First-principles data

| formula | system | functional | remark | segregation energy, E<sub>seg</sub> = E(segregated) − E(most stable site in bulk Ru) [eV] |
|---|---|---|---|---|
| interstitial nitrogen at an asymmetric 70° grain boundary in hexagonal close-packed ruthenium, boundary planes (10 -6 -4 1)/(8 -6 -2 -9) | site 3 of 130, sorted from most to least stable with an ML potential, 0.99 solute atoms nm⁻² | PBEsol | not checked against measurements | -1.95 |